| Formula | Space group | Case | Method | Remark | Result |
|---|---|---|---|---|---|
| amorphous InGaZnO4 of low density (5.24 g/cm³) | - | O atom (bonded to 2 In and 1 Ga; to 1 In, 1 Ga and 1 Zn without the defect; 3.23 Å from the defect) at an O vacancy holding one H (charge +1; as H on metal; the missing O was bonded to 2 In and 2 Zn; nearest metals In at 2.2 Å, Zn at 2.3 Å, Zn at 3.2 Å, In at 3.3 Å and Ga at 3.5 Å) | r²SCAN | not checked against measurements; a learned potential made the glass; includes a lasting rearrangement of the glass; without the cell's charged background, about 0.2 eV higher per unit of positive charge; with the core hole its sign may differ | initial-state O 1s binding-energy shift (relative to its element's mean in the defect-free film) 0.06 eV; initial-state O 1s binding-energy shift (relative to the same atom without the defect) 0.02 eV |
| gas-phase dissociative electron attachment e⁻ + ZrEtCl → ZrCl + C2H5⁻ | - | - | CCSD(T)//ωB97X-D3(BJ) | not checked against measurements; a ground state's spin is unsure | thermochemical threshold energy at 0 K 3.30 eV |
| bimolecular oxidative-addition reaction between Ru(CO)4(g) and CH3CH2I(g) producing Ru(C2H5)I(CO)4(g) | - | - | transition-state theory with Eckart tunneling on PBE0-D3(BJ)//ωB97X-D3(BJ) | the same calculation in ωB97M-V missed its lab check on rates; may be far slower at low pressure; backside and radical paths weren't searched | log10 of the rate constant in cm³ molecule⁻¹ s⁻¹ (100 °C, high-pressure limit) -22.4; log10 of the rate constant in cm³ molecule⁻¹ s⁻¹ (200 °C, high-pressure limit) -20.9; log10 of the rate constant in cm³ molecule⁻¹ s⁻¹ (300 °C, high-pressure limit) -19.9; log10 of the rate constant in cm³ molecule⁻¹ s⁻¹ (400 °C, high-pressure limit) -19.2 |
| Al5Mo | R-3c | Mo-site vacancy (V_Mo) | r²SCAN | this method missed its lab check on diffusion in compounds | effective formation energy (stoichiometric crystal at 300 °C) 1.24 eV |
| hydroxylated m-ZrO2(-111) with 4.5 × 10¹⁴ bridging OH/cm² | - | reaction Hacac → acac* + H* (by O-H scission; Hacac = acetylacetone (enol)), 1.33 nm² of surface per supercell | r2SCAN+rVV10 | - | Bader charge of the reacting Zr atom at the transition state 2.69 e; Bader charge of the reacting H atom at the transition state 0.65 e |
| Ge(100)-(2×1), with one OH and one H on each dimer, and every OH on the same side of the row | - | band of the torsion of OH bonded to Ge (one mode per cell) at the reacting site after the step O-H* + Hf(NMe2)4 → O-Hf(NMe2)3* + HNMe2, 1.3 nm² cell | r2SCAN+rVV10 | not checked against measurements; this method's intensities are noisy on Si and Ge, and weak ones by twofold or more; the product may have lower forms | infrared intensity (per cell, field normal to the surface) 0.2 km/mol |
| NiAl | Pm-3m | O interstitial defect (O_i), preferred site, O chemical potential from O2(g) | r2SCAN+rVV10 on rescaled r2SCAN geometries | not checked against measurements | solution energy (without zero-point energy) -0.63 eV; solution energy (with zero-point energy from r2SCAN) -0.59 eV |
| first transition state for Si–N bond cleavage in Si(CH3)2(NH2)-NHSiH3 (SiCN cluster model) by HF in water | - | 3 further explicit waters, etchant at 1 mol/L, associative path; at this point: Si-F forms | B3LYP-D4/C-PCM | - | Si-N distance (bond to the leaving group) 1.721 Å; magnitude of the imaginary frequency 94 cm-1; Si-F distance (forming bond) 2.504 Å; angle between the forming bond and the bond to the leaving group 82 degrees |
| the gas-phase dissociative ionization e⁻ + HfMe → Hf⁺ + CH3 + 2 e⁻ | - | - | CCSD(T)//ωB97X-D3(BJ) | not checked against measurements; an atom's spin-orbit lowering may be too small | thermochemical threshold energy at 0 K 9.40 eV |
| Cu2O(100) with 5.6 bridging OH/nm² (model of native copper oxide) | - | reaction H2 → H* + H*, 1.43 nm² of surface per supercell | HSE06-D3(BJ)//r2SCAN+rVV10 | r2SCAN+rVV10 missed its lab check on barriers; a higher saddle may lie on the way; a lower path may exist | activation barrier (from the adsorbed state) 1.58 eV; transition-state energy (relative to the separated reactants) 1.48 eV |
| Pbcn-phase HfO2 with Sc and Nb substituting 3.12% and 3.12% of the cations, respectively | - | cell and ions relaxed to zero stress, single Hf30ScNbO64 SQS cell | DFT-LDA | not checked against measurements | shortest edge of the pseudocubic cell 4.874 Å; middle edge of the pseudocubic cell 5.143 Å; longest edge of the pseudocubic cell 5.644 Å |
| Ni(iPr-dad) adsorbed on Ni(111) | - | iPr-dad: 1,4-diisopropyl-1,4-diazabutadiene | rev-vdW-DF2 | - | net Bader charge on the adsorbate -0.02 e; work function change on adsorption (one adsorbate per 1.32 nm²) -1.17 eV; highest harmonic wavenumber of the adsorbate 3044 cm-1 |
| clean Si(100)-p(2×2) surface with asymmetric dimers | - | surface Si atom (bonded to 3 Si, and to C of the adsorbate; 0.2 Å below the adsorbate-free surface's top heavy atom) beside reacted GaMe3 (split into C2H6Ga (on Si) and CH3 (on Si)), at a coverage of 0.85/nm² | r2SCAN+rVV10 | other products may be lower | shortest bond length Si-Si 2.36 Å; longest bond length Si-Si 2.41 Å; bond length Si-C (to the adsorbate) 1.88 Å |
| gas-phase ligand-exchange reaction InCl3 + AlH3 → InHCl2 + AlH2Cl | - | - | ωB97X-D3(BJ) | - | In-H distance (new bond in the first product) 1.69 Å; In-H Mayer bond order (new bond in the first product) 0.95; Hirshfeld charge on the In in the first product 0.62 e; Al-Cl distance (new bond in the second product) 2.10 Å; Al-Cl Mayer bond order (new bond in the second product) 1.18; Hirshfeld charge on the Al in the second product 0.52 e |
| gaseous RuCpMe | - | name: (cyclopentadienyl)(methyl)ruthenium | ωB97M-V//ωB97X-D3(BJ) | not checked against measurements; a ground state's spin is unsure | adiabatic electron affinity 0.38 eV; anion vertical detachment energy 0.58 eV |
| (1,5-cyclooctadiene)(ethylcyclopentadienyl)iridium adsorbed on Ir(111), with a quarter layer of O in fcc hollows (2×2) | - | molecular adsorption, coverage 0.98 nm⁻² | r2SCAN+rVV10 | not checked against measurements | adsorption energy (negative if bound) -1.82 eV |
| a-Si3N4 with an areal density of 4.3 per nm² for NH2 and 4.3 per nm² for NH | - | HfCl4 adsorbed on a full inhibitor layer of butylamine (bound by BuNH2 → C4H11N*; 1.7 per nm²), 1.16 nm² surface unit cell, gas-phase pressure of 10 Pa | transition-state theory on rev-vdW-DF2//r2SCAN+rVV10 | not checked against measurements; one patch of a glass that a learned potential made; the slab has a lower form; with estimated vibrations | log10 of the equilibrium fractional coverage by the intact molecule, ignoring reactions (250 °C) 0.0 |
| gaseous Ru(CO)2(NH3) | - | name: amminedicarbonylruthenium | binary-encounter-Bethe (BEB) theory on Hartree-Fock orbitals with an ωB97M-V threshold | not checked against measurements; Hartree-Fock's electronic state may differ from DFT's | electron-impact ionization rate coefficient (Maxwellian electrons, kT = 2 eV) 1.3e-15 m³/s; electron-impact ionization rate coefficient (Maxwellian electrons, kT = 3 eV) 6.2e-15 m³/s; electron-impact ionization rate coefficient (Maxwellian electrons, kT = 5 eV) 2.7e-14 m³/s; electron-impact ionization rate coefficient (Maxwellian electrons, kT = 10 eV) 1.1e-13 m³/s |
| gaseous SiF2(NH2) | - | name: amidodifluorosilicon | ωB97M-V//ωB97X-D3(BJ) | - | Si 3p share of the extra electron's orbital in the relaxed anion 36 %; Si 3s share of the extra electron's orbital in the relaxed anion 36 %; F 2p share of the extra electron's orbital in the relaxed anion 11 %; N 2p share of the extra electron's orbital in the relaxed anion 6 %; share of the extra electron's orbital in the relaxed anion that lies outside the free atoms' occupied shells 6 %; root-mean-square radius of the extra electron's orbital in the relaxed anion 1.7 Å |
| three-step thermal ALD of CoSi on cobalt/silicon-terminated CoSi(100) with Co(acac)3, SiH4 and H2 pulsed in that order | - | doses: 10 Pa for 2 s then 100 Pa for 10 s then 100 Pa for 10 s, with 5 s purges, acac: acetylacetonate | a mean-field microkinetic model on optB88-vdW//rev-vdW-DF2 (worse than guessing on published processes) | this model missed its lab check; the model has no sink for the precursor's carbon, so any that stays limits growth; no growth of CoSi, with solid SiO2 favoured; that may be false, as this functional puts deposition too far uphill; not yet steady | net Co growth per cycle (100 °C) 0.00 atoms/nm²; net Si growth per cycle (100 °C) 0.0065 atoms/nm² |
| gas-phase dissociative ionization e⁻ + Si(nPr)(OMe)3 → Si(nPr)(OMe)2 + OCH3⁺ (rearranged) + 2 e⁻ | - | - | ωB97M-V//ωB97X-D3(BJ) | not checked against measurements | thermochemical threshold energy at 0 K 12.44 eV |
| N2H4/hydroxylated α-Al2O3(0001), bridging OH density 15.3 nm⁻² | - | molecular adsorption, coverage 0.73 nm⁻² | RPBE-D3//r2SCAN+rVV10 | not checked against measurements | adsorption energy (negative if bound) -0.63 eV |
| H-elimination step cyclo[CH(CH2CH3)CH2CH2CH2CH2CH2]* → cyclo[C(CH2CH3)CH2CH2CH2CH2CH2]* + H* on an Mo(321) slab | - | - | rev-vdW-DF2 | this method missed its lab check | activation barrier from the adsorbed reactant 0.75 eV; energy of the transition state relative to the gas-phase reactant -0.20 eV |
| O vacancy with added H near the interface of orthorhombic Hf0.5Zr0.5O2(100) on amorphous SiO2 | - | at a depth of 0.3 Å in orthorhombic Hf0.5Zr0.5O2, measured from interface 1 | HSE | one site in one model; includes a wider rearrangement of the stack; this method missed its lab check | transition level above valence band of orthorhombic Hf0.5Zr0.5O2 (+1/-1) 4.27 eV |
| interstitial Mo inside the layer in free-standing monolayer MoS2 (2H) under 2% biaxial tension | - | - | rev-vdW-DF2 | not checked against measurements | binding energy of the free neutral atom to the sheet (positive if bound) 3.18 eV |
| gas-phase dissociative electron attachment e⁻ + SbH2Ph → SbHPh + H⁻ | - | - | B2GP-PLYP-D3(BJ)//ωB97X-D3(BJ) | not checked against measurements | thermochemical threshold energy at 0 K 2.15 eV |
| monoclinic (P21/c) HfO2 with Ca on 6.25% of the cation sites and compensating vacancies on 3.12% of the O sites | - | stress-free, one quasi-random Hf30Ca2O62 cell | r2SCAN+rVV10 | - | mean Born effective charge of Ca 2.51 e; mean Born effective charge of Hf 5.07 e; mean Born effective charge of O -2.53 e |
| the reaction TaCl5* + AlH2* → TaCl4* + AlH2Cl* on Al-terminated Al3Ta(110) | - | - | rev-vdW-DF2 | - | Ta-Cl distance in the transition state (breaking bond) 3.04 Å; Cl-Al distance in the transition state (forming bond) 2.43 Å; magnitude of the transition state's imaginary frequency (rigid slab) 54 cm-1; net Bader charge on the adsorbate in the transition state -2.11 e; zero-point correction to the forward barrier 0.00 eV |
| 3C-SiC | F-43m | Al atom occupying a C lattice site (Al_C), q = +1, S = 2/2, without phonon–carrier scattering, n_def = 1×10²⁰ cm⁻³ | r2SCAN + T-matrix and Boltzmann transport | this method missed its lab check on dopants that give free carriers; the defect's scattering is probably a little low; leaves out scattering by the defect's spin or reorientation; rough, as its electronic state depends on the k-points | mean phonon-defect scattering rate from the force-constant change alone (2 THz) 0.90 ns⁻¹; mean phonon-defect scattering rate from the force-constant change alone (3 THz) 6.1 ns⁻¹; mean phonon-defect scattering rate from the force-constant change alone (4 THz) 32 ns⁻¹; mean phonon-defect scattering rate from the force-constant change alone (6 THz) 450 ns⁻¹; mean phonon-defect scattering rate from the force-constant change alone (8 THz) 240 ns⁻¹; mean phonon-defect scattering rate from the force-constant change alone (12 THz) 140 ns⁻¹ |
| non-crystalline SiO2 with 4.1 surface OH groups per square nanometer | - | reaction O-H* + Ru(dmpd)2 → O-Ru(dmpd)* + Hdmpd (Ru(dmpd)2 = bis(2,4-dimethylpentadienyl)ruthenium) at a full inhibitor layer of acetic acid (bound by AcOH + OH* → C2H3O2* + H2O; 3.4 per nm²), 1.45 nm² surface unit cell, gas-phase pressure of 10 Pa | transition-state theory on ωB97M-V//r2SCAN+rVV10 | not checked against measurements; from a constrained structure, not a true saddle; one patch of a glass that a learned potential made; the slab has a lower form; with estimated vibrations | log10 of the net rate per site in s⁻¹, ignoring competing reactions (150 °C) -9.4; log10 of the net rate per site in s⁻¹, ignoring competing reactions (250 °C) -7.9; log10 of the net rate per site in s⁻¹, ignoring competing reactions (350 °C) -6.9 |
| wurtzite GaN | P63mc | Ni atom occupying a Ga lattice site (Ni_Ga), charge q = 0, 2S = 3, n_def = 1×10²⁰ cm⁻³ | r2SCAN + T-matrix and Boltzmann transport | this method missed its lab check; leaves out scattering by the defect's spin or reorientation | mean phonon-defect scattering rate from the force-constant change alone (1 THz) 0.0046 ns⁻¹; mean phonon-defect scattering rate from the force-constant change alone (1.5 THz) 0.025 ns⁻¹; mean phonon-defect scattering rate from the force-constant change alone (2 THz) 0.085 ns⁻¹; mean phonon-defect scattering rate from the force-constant change alone (3 THz) 0.51 ns⁻¹; mean phonon-defect scattering rate from the force-constant change alone (4 THz) 2.8 ns⁻¹; mean phonon-defect scattering rate from the force-constant change alone (6 THz) 12 ns⁻¹ |
| Hf-for-Zr substitution at the (110)-plane 180° ferroelectric domain wall in o-phase (Pca2_1) Hf0.5Zr0.5O2 | - | with the tetragonal pattern reversed and the polar layers in register, cations ordered in planes that alternate along c, charge 0, defect at (0, 0.5, 0.5) of the non-polar parent's cell, one defect per 74 Å² of wall, wall moving with oxygen crossing the cation plane | r2SCAN+rVV10 | not checked against measurements; depends on the cell's width | barrier for the wall to step through the defect (easier direction) 0.269 eV; barrier for the wall to step through the defect (harder direction) 0.269 eV; highest overall climb for the wall to pass the defect (easier direction) 0.269 eV; highest overall climb for the wall to pass the defect (harder direction) 0.269 eV; barrier for the same area of wall without the defect 0.245 eV |